DFT results

At the r2SCAN meta-GGA level, Zr5TiIn3 [P6_3/mcm, No. 193] shows a net spin moment of 0.00 μ_B/atom.
According to r²SCAN+U+rVV10, TlCoCrCl6 [C2, No. 5] has a net spin moment of 0.00 μ_B/atom.
At the r2SCAN meta-GGA level, Gd2IrAl4Ge2 [I4/mmm] shows a net spin moment of 0.00 μ_B/atom.
At the r2SCAN meta-GGA level, K3Cr2VSe6 [C2/m, No. 12] shows a net spin moment of 0.67 μ_B/atom.
At the r2SCAN meta-GGA level, Ti3Zn2Al2 [Cmmm] shows a net spin moment of 0.00 μ_B/atom.
At the r2SCAN meta-GGA level, TiFe2Co3 [Cmmm, No. 65] shows a net spin moment of 1.76 μ_B/atom.
At the r2SCAN meta-GGA level, LiCe2MnS5 [Cmc2_1, No. 36] shows a net spin moment of 0.00 μ_B/atom.
At the r²SCAN+U+rVV10 level, InCrSnF6 [P3m1] shows a net spin moment of 0.33 μ_B/atom.